First-principles data

crystal  case  theory  remark  result
SiO$_2$(101) (α-cristobalite, 4.9 single silanols/nm²)  band of the Si-O stretch of OH bonded to Si (mixed with the motion of the slab's own bonds; bend of OH bonded to Si; one mode per cell) at the reacting site before the step O-HfCl3* + N2H4 → O-HfCl2(NHNH2)* + HCl (earlier: HfCl4 binds at O-H and loses Cl as HCl), cell area 1.6 nm²  r²SCAN+rVV10  such values missed their lab check in r2SCAN+rVV10  harmonic wavenumber 967 cm-1; harmonic wavenumber with D in place of H 944 cm-1
elemental silicon  complex of a fluorine interstitial and substitutional platinum, charge +1, Cs but nearly C3v symmetry, local vibrational mode: the only one found about its light atoms, mainly a stretch of Si-F  HSE06 at r²SCAN's lattice  further local modes may be missing  harmonic wavenumber (64-site cell, one k-point) 815 cm-1